{"formula": "T-La2CuO4", "sg": "I4/mmm", "case": "+1% uniaxial strain along [001]", "xc": "DFT (r2SCAN)", "theoretical band gap E_g [eV]": 0.00}